DFT results

compound; symmetry; theory; hole effective mass mh* harmonically averaged over directions [mₑ]
Ba2SnP2; P21/c; r²SCAN; 0.592